## LaMg2Pd2Ga2 [R-3m]
r²SCAN results
width of the photon-energy range with hyperbolic dispersion: 0.00 eV
interband ε_2 averaged over 800–2500 nm: 35